Q: What does MN12-SX give for tetragonal BMg₃N₃ (P4/mmm) ((001) biaxial strain, ε = -0.8%)?
A: The calculated smallest direct gap is 1.642 eV.

Q: What does DFT (r2SCAN) give for Sc4ZrN4 (I4/m)?
A: The electrical resistivity at 300 K is 27 uOhm cm.

Q: What does DFT (r2SCAN) give for tetragonal HgPtTi (P4/nmm)?
A: The crystal density is 13.80 g/cm³, the average nearest-neighbor distance ⟨d_NN⟩ is 2.741 Å, the lattice parameter a is 3.354 Å, the c-axis lattice parameter is 9.484 Å and the mean Hg-site bond distance (CN = 14) is 3.169 Å.

Q: What does DFT-PBEsol give for hexagonal AsB (P6₃/mmc)?
A: The heat of formation is 0.9 eV atom⁻¹.

Task: estimate the DFT (r2SCAN) result for Mg2ScPb (P4/mmm).
Answer: atomic volume 23 Å³ per atom

Task: estimate the HSE06+BSE result for inverse spinel Mg2SnO4 (Imma).
Answer: n(589 nm) with excitonic effects 1.878

Task: estimate the hybrid DFT (HSE06) result for rutile-type O₂Zr ((001) biaxial strain, ε = +3%).
Answer: calculated band gap 5.0 eV
Experiment gives unstrained O2Zr (monoclinic, P21/c) a band gap of 5.83 eV (direct).

Task: estimate the hybrid DFT (HSE06) result for hexagonal NScZr (P6̄m2) ((112̄0) biaxial strain, ε = +1.5%) (remark: without LO-TO splitting).
Answer: highest Γ-point phonon frequency 549 cm⁻¹